Computed values

When Cr4ZnGaC2 in P-6m2 is calculated with r2SCAN (remark: the magnetic order is undecided), the highest magnetic moment on any atom is 2.00 Bohr magnetons, the magnetization is 0.06 T, the abs((N_↑ − N_↓)/(N_↑ + N_↓)) at EF is 34 % and the energetic preference for ferromagnetism over the lowest-lying alternative ordering is -82 meV per magnetic atom.